Calculated properties

cubic Nb₃Te(100) grown on tetragonal ZnGeP₂(100) | r²SCAN+rVV10 (remark: this method failed a lab check: work of separation) | work of separation (WoS) 3.00 J/m2
Fm-3m HfC(100) on Pmmn Cu3Al(001) | r²SCAN+rVV10 | work of separation (WoS) 2.43 J/m2 | shortest interatomic distance across the interface 1.98 angstrom | Φ(HfC) − Φ(Cu₃Al) -0.355 eV
hexagonal AuSn(101̄1) grown on tetragonal Cu₂HgSiTe₄(001) | r²SCAN+rVV10 (remark: this method failed a lab check: work of separation) | work of separation (WoS) 0.781 J/m2
tetragonal PbTiO₃(210) grown on cubic GaSb(100), coincidence cell 4 | r²SCAN+rVV10 | work of separation (WoS) 1.05 J/m2 | shortest interatomic distance across the interface 1.84 angstrom | interfacial dipole shift -0.271 eV
tetragonal In(001) grown on monoclinic Cu₆Sn₅(001), coincidence cell 4 | r²SCAN+rVV10 | work of separation (WoS) 1.51 J/m2 | shortest interatomic distance across the interface 2.59 angstrom | Φ(In) − Φ(Cu₆Sn₅) -0.429 eV
P-3m1 La2O2S(01-11) on Cc BiScO3(010) | r²SCAN+rVV10 | work of separation (WoS) 1.17 J/m2 | shortest interatomic distance across the interface 2.09 angstrom
orthorhombic PtSi(100) grown on tetragonal Zr₅Te₄(110) | r²SCAN+rVV10 | work of separation (WoS) 1.48 J/m2 | shortest interatomic distance across the interface 2.58 angstrom | Φ(PtSi) − Φ(Zr₅Te₄) 1.52 eV
cubic PbSe(100) grown on cubic CaTe(100), coincidence cell 2 | r²SCAN+rVV10 | work of separation (WoS) 0.386 J/m2 | shortest interatomic distance across the interface 3.20 angstrom | interfacial dipole shift 0.166 eV
cubic Na(111) grown on rhombohedral Sb(0001) | r²SCAN+rVV10 | work of separation (WoS) 0.716 J/m2 | shortest interatomic distance across the interface 2.88 angstrom | Φ(Na) − Φ(Sb) -1.65 eV
orthorhombic SrRuO₃(100) grown on hexagonal Hf₅Ge₃(101̄0) | r²SCAN+rVV10 | work of separation (WoS) 4.22 J/m2 | shortest interatomic distance across the interface 1.93 angstrom | Φ(SrRuO₃) − Φ(Hf₅Ge₃) 1.18 eV
orthorhombic BaCu₂S₂(100) grown on cubic Si(111), coincidence cell 3 | r²SCAN+rVV10 | work of separation (WoS) 2.12 J/m2 | shortest interatomic distance across the interface 2.22 angstrom | interfacial dipole shift -0.163 eV
tetragonal ZnGeAs₂(110) grown on tetragonal CuInSe₂(110) | r²SCAN+rVV10 | work of separation (WoS) 1.32 J/m2 | shortest interatomic distance across the interface 2.35 angstrom | interfacial dipole shift 0.0377 eV